Simulation summary

Fr2PbBr2Cl2 in I4/mmm by r2SCAN+rVV10 -> average Fr Bader charge 0.87 e, average Pb Bader charge 1.26 e, average Br Bader charge -0.76 e, average Cl Bader charge -0.74 e
Y5ScN6 in C2/m by DFT-r2SCAN -> electric field gradient Vzz at Sc -0.076 ×10²¹ V/m², asymmetry parameter of the electric field gradient at Sc 0.04, magnitude of CQ(Sc) 0.404 MHz, highest NQR transition frequency for Sc 0.086 MHz
ordered Rb0.5Li1.5Te in C2/m, no. 12 by r2SCAN+rVV10 shifted to the HSE06 gap -> E_onset (direct absorption, α = 1/μm) 3.34 eV, calculated excess of the optical onset over the energy gap 0.13 eV, E_onset (direct absorption, α = 10/μm) 3.85 eV, direct contribution to the absorption coefficient at 589 nm 0.00 per μm, ideal solar conversion efficiency of a 0.5 micron thick PV cell without phonon-assisted absorption 1.9 %
Y3ScIn4 in P4/mmm by DFT-r2SCAN -> ⟨V_Bader⟩(Y) 18.6 Å^3, ⟨V_Bader⟩(Sc) 13.7 Å^3, ⟨V_Bader⟩(In) 33.5 Å^3
HfP2O6F2 in P-3m1 by r2SCAN + spin-orbit coupling -> valence-band spin splitting 0.00 meV, α (VB spin splitting) 0.00 eV Å, conduction-electron spin splitting 0.00 meV, SOC-induced spin-splitting parameter α (conduction band) 0.00 eV Å
BaPb3Cl8 in I4/mmm by r2SCAN + spin-orbit coupling -> valence-band spin splitting 0.00 meV, α (VB spin splitting) 0.00 eV Å, conduction-electron spin splitting 0.00 meV, SOC-induced spin-splitting parameter α (conduction band) 0.00 eV Å
Pt2AgIn in Cmmm by DFT-r2SCAN -> ΔHf -0.3 eV per atom
Nb2O5 in P1, no. 1 by r2SCAN + spin-orbit coupling -> valence-band spin splitting 0.00 meV, conduction-electron spin splitting 0.00 meV
TlSrZnBr5 in C2/c, no. 15 by r2SCAN+rVV10 -> calculated spin-orbit-corrected direct band-gap energy 4.10 eV
ordered Pd2Sn0.5Ge0.5 in Pnma, no. 62, Sn-119 Moessbauer spectrometry by DFT-r2SCAN -> Sn Mössbauer isomer shift with respect to CaSnO3 or SnO2 1.66 mm/s, tin quadrupole splitting Δ -1.09 mm/s, electric field gradient Vzz at Sn 12.8 ×10²¹ V/m², asymmetry parameter of the electric field gradient at Sn 0.40
BaAg2GeTeSe3 in P1, no. 1 by r2SCAN+rVV10 -> volume per atom 28 A^3/atom
C10H7NS in P-1, no. 2 by r2SCAN+rVV10 -> ⟨V_Bader⟩(C) 10.4 Å^3, ⟨V_Bader⟩(H) 6.7 Å^3, ⟨V_Bader⟩(N) 23.7 Å^3, ⟨V_Bader⟩(S) 25.9 Å^3